Computed values

According to r²SCAN, BaLaFeTiO6 (F-43m) has a magnetization M of 0.5 μ_B/atom.